Calculated properties

crystal; case; theory; remark; result
reaction of Si(NH₂)F₂-NHSiH₃ (cluster model of silicon nitride) with HO₂⁻ in water that cleaves the Si-N bond of the cluster while leaving the O-O bond of HO₂⁻ intact; microsolvated by 3 extra waters, 1 mol/L etchant, associative route; DLPNO-CCSD(T)/CBS//B3LYP-D4 plus ωB97M-V/SMD solvation; this method missed its lab check; "reactant-complex free energy at 25 °C, referenced to the free reactants 13.6 kJ mol⁻¹; Gibbs free energy change at 25 °C from the separated reactants to transition state 1 (Si-O bond-forming step) 35.5 kJ mol⁻¹; relative free energy ΔG of the adduct IM1 at 25 °C (separated reactants taken as zero) -21.0 kJ mol⁻¹; G(TS2) − G(separated reactants) for H transfer at 25 °C -2.9 kJ mol⁻¹; relative free energy at 25 °C of the adduct formed as the second intermediate, with the sum of the isolated reactants set to zero -10.1 kJ mol⁻¹; free-energy change from the separated reactants to the third transition state at 25 °C (formation of the Si-O bond and transfer of 2 H) 22.1 kJ mol⁻¹"
Ge-Ge bond oxidation of GeH(OH)₂-GeH₃ (germanium cluster model) by H₂O₂ with F⁻ in aqueous solution; stepwise oxidation mechanism, with 3 additional explicit waters, etchant as a preformed complex at 1 M; ωB97M-V/C-PCM//B3LYP-D4; this method missed its lab check; "reactant-complex free energy at 25 °C, referenced to the free reactants 13.8 kJ mol⁻¹; first transition-state Gibbs energy referenced to infinitely separated reactants (germanium–oxygen bond formation and 2 hydrogen transfers, 25 °C) 59.3 kJ mol⁻¹; ΔG(INT) vs. separated reactants (adduct, 25 °C) 42.5 kJ mol⁻¹; free energy of the second transition state (Ge–O bond forming, Ge–Ge and O–O bonds breaking, hydrogen transfer) with respect to the isolated reactants at 25 °C 113.1 kJ mol⁻¹; free energy of the product complex with respect to the isolated reactants at 25 °C -367.5 kJ mol⁻¹"
Sn–O bond cleavage in the Sn(OH)₃–OIn(OH)₂(H₂O) cluster (model of oxides of In, Ga, Zn or Sn such as IGZO or ITO) by aqueous HF₂⁻; pathway with the entering group first bound to the metal, at 1 M etchant with 3 more explicit waters; PBE0-D3(BJ)/SMD//B3LYP-D4; "this method missed its lab check; includes the metal's uptake of water; the metal may hold too few waters; forms with a further bridge, which can be much lower, were left out"; "reactant-complex free energy at 25 °C, referenced to the free reactants -74.7 kJ mol⁻¹; Gibbs free energy change at 25 °C from the separated reactants to transition state 1 (Sn-F bond-forming step) -45.0 kJ mol⁻¹; free energy of the second transition state (formation of the Sn–F bond) relative to the isolated reactants at 25 °C -63.0 kJ mol⁻¹"
H₃PO₄ attack on the phosphosilicate glass (PSG) model cluster SiF₃-OPO(OH)₂ in water with rupture of the Si–O bond; microsolvated by 3 extra waters, 1 mol/L etchant, associative route; r2SCAN-D4/SMD//B3LYP-D4; this method missed its lab check; "reactant-complex free energy at 25 °C, referenced to the free reactants -17.2 kJ mol⁻¹; Gibbs free energy change at 25 °C from the separated reactants to transition state 1 (Si-O bond-forming step) -9.9 kJ mol⁻¹; ΔG(INT) vs. separated reactants (adduct, 25 °C) -34.9 kJ mol⁻¹; ΔG‡ of TS2 (Si–O scission with 2 H transfers, 25 °C) measured from the separated reactants -8.0 kJ mol⁻¹; free energy of the product complex with respect to the isolated reactants at 25 °C -32.5 kJ mol⁻¹"
the aqueous cleavage of the Hf-O bond of Hf(OH)F2-OHf(OH)3 (a cluster model of HfO2) by H2O2 (keeping its O-O bond); 3 further explicit waters, etchant at 1 mol/L, a path on which the metal first binds the new group; ωB97M-V/C-PCM//B3LYP-D4; "this method missed its lab check; includes the metal's uptake of water; the metal may hold too few waters; forms with a further bridge, which can be much lower, were left out"; "reactant-complex free energy at 25 °C, referenced to the free reactants -145.6 kJ mol⁻¹; Gibbs free energy change at 25 °C from the separated reactants to transition state 1 (Hf-O bond-forming step) -115.6 kJ mol⁻¹; Gibbs free energy of the first intermediate (bond intact, new non-water ligand on the metal) relative to the separated reactants at 25 °C -170.4 kJ mol⁻¹; Gibbs free energy of the second intermediate (bond intact, new non-water ligand on the metal) relative to the separated reactants at 25 °C -190.8 kJ mol⁻¹; TS3 free energy vs. free reactants (Hf-O bond rupture, 25 °C) -116.6 kJ mol⁻¹; free energy of the product complex with respect to the isolated reactants at 25 °C -144.0 kJ mol⁻¹"
reaction of Ge(OH)₃-OH with H₂O₂ in aqueous medium that cleaves the Ge-O bond while leaving the O-O bond of H₂O₂ intact; microsolvated by 3 extra waters, 1 mol/L etchant, associative route; LC-ωPBE-D3(BJ)/SMD//B3LYP-D4; this method missed its lab check; "reactant-complex free energy at 25 °C, referenced to the free reactants 24.2 kJ mol⁻¹; G_rel of the 3rd intermediate (adduct, T = 25 °C, zero at isolated reactants) 46.0 kJ mol⁻¹"
the aqueous cleavage of the Zr-O bond of Zr(OH)2F-OZr(OH)3 (a cluster model of ZrO2) by H2O2 (keeping its O-O bond); 3 further explicit waters, etchant at 1 mol/L, a path on which the metal first binds the new group; ωB97M-V/SMD//B3LYP-D4; "this method missed its lab check; includes the metal's uptake of water; the metal may hold too few waters; forms with a further bridge, which can be much lower, were left out"; "reactant-complex free energy at 25 °C, referenced to the free reactants -74.7 kJ mol⁻¹; Gibbs free energy change at 25 °C from the separated reactants to transition state 1 (Zr-O bond-forming step) -56.2 kJ mol⁻¹; Gibbs free energy of the first intermediate (bond intact, new non-water ligand on the metal) relative to the separated reactants at 25 °C -83.8 kJ mol⁻¹; G(TS2) − G(separated reactants) for H transfer at 25 °C -69.8 kJ mol⁻¹; G_rel of intermediate 3 (bond intact, new non-H2O ligand on metal, zero at separated reactants, 25 °C) -100.1 kJ mol⁻¹"
Ge-O bond breaking in the cluster Ge(GeH₃)(OH)₂-OGeH₃, modelling the native oxide of germanium, by HCl in aqueous solution; 3 more waters included explicitly, 1 mol dm⁻³ etchant with its components already associated, proceeds associatively; LC-ωPBE-D3(BJ)/SMD//B3LYP-D4; this method missed its lab check; "reactant-complex free energy at 25 °C, referenced to the free reactants 7.8 kJ mol⁻¹; relative Gibbs energy of TS1 (Ge-Cl bond forming and H transfer, 25 °C, separated reactants taken as zero) 19.7 kJ mol⁻¹; ΔG(INT) vs. separated reactants (adduct, 25 °C) 15.2 kJ mol⁻¹; relative free energy of TS2 at 25 °C (Ge-O cleavage, separated reactants taken as zero) 20.4 kJ mol⁻¹; free energy of the product complex with respect to the isolated reactants at 25 °C 11.0 kJ mol⁻¹"
H₃PO₄-promoted Si–N hydrolysis of the silicon nitride model cluster Si(NH₂)₃-NHSiH₃ in water; microsolvated by 3 extra waters, 1 mol/L etchant, associative route; ωB97M-V/C-PCM//B3LYP-D4; this method missed its lab check; "reactant-complex free energy at 25 °C, referenced to the free reactants -5.0 kJ mol⁻¹; relative free energy ΔG of the adduct IM1 at 25 °C (separated reactants taken as zero) 3.7 kJ mol⁻¹; TS2 free energy vs. free reactants (2 H transfers, 25 °C) 15.2 kJ mol⁻¹; relative free energy at 25 °C of the adduct formed as the second intermediate, with the sum of the isolated reactants set to zero -45.6 kJ mol⁻¹; G_rel of the 3rd intermediate (adduct, T = 25 °C, zero at isolated reactants) -18.2 kJ mol⁻¹"
B-O bond cleavage in the borosilicate glass cluster model B(OH)F-OSi(OH)₃ by HF together with HCl in aqueous solution; 3 more waters included explicitly, 1 mol dm⁻³ etchant with its components already associated, proceeds associatively; LC-ωPBE-D3(BJ)/SMD//B3LYP-D4; this method missed its lab check; "reactant-complex free energy at 25 °C, referenced to the free reactants 15.7 kJ mol⁻¹; relative Gibbs energy of TS1 (B-F bond forming and H transfer, 25 °C, separated reactants taken as zero) 35.5 kJ mol⁻¹; relative free energy ΔG of the adduct IM1 at 25 °C (separated reactants taken as zero) -1.3 kJ mol⁻¹; relative free energy at 25 °C of the adduct formed as the second intermediate, with the sum of the isolated reactants set to zero -5.0 kJ mol⁻¹; free energy of the product complex with respect to the isolated reactants at 25 °C -2.9 kJ mol⁻¹"
the aqueous oxidation of the Si-Si bond of SiH2-Si on an edge of a ten-atom cage cut from silicon and capped with H, as on a (100) face (a cluster model of silicon) by peracetic acid with HF; 3 further explicit waters, etchant at 1 mol/L, its parts already together, multistep oxidation; ωB97M-V/SMD//B3LYP-D4; this method missed its lab check; "reactant-complex free energy at 25 °C, referenced to the free reactants 23.2 kJ mol⁻¹; Gibbs free energy change at 25 °C from the separated reactants to transition state 1 (Si-O bond-forming step) 111.3 kJ mol⁻¹; ΔG(INT) vs. separated reactants (adduct, 25 °C) 98.7 kJ mol⁻¹; Gibbs free energy of TS2 (Si–O bond formation, Si–Si and O–O bond cleavage) relative to the separated reactants at 25 °C 120.8 kJ mol⁻¹; free energy of the product complex with respect to the isolated reactants at 25 °C -445.6 kJ mol⁻¹"
aqueous Si-Si bond oxidation reaction SiF₃-SiH₂F + H₂O₂ (cluster model of silicon); stepwise oxidation mechanism, 3 additional explicit waters, etchant concentration 1 mol/L; ωB97M-V/C-PCM//B3LYP-D4; this method missed its lab check; "reactant-complex free energy at 25 °C, referenced to the free reactants 14.3 kJ mol⁻¹; Gibbs free energy change at 25 °C from the separated reactants to transition state 1 (Si-O bond-forming step) 20.6 kJ mol⁻¹; Gibbs free energy of the first intermediate (bond intact) relative to the separated reactants at 25 °C 8.9 kJ mol⁻¹; G(TS2) − G(separated reactants) for H transfer at 25 °C 20.6 kJ mol⁻¹; ΔG(Int2) relative to separated reactants at 25 °C, with the bond still whole 23.3 kJ mol⁻¹; Gibbs energy of the third transition state relative to the separated reactants (2 Si-O bonds form, Si-Si breaks, O-O breaks and H transfer, 25 °C) 47.2 kJ/mol"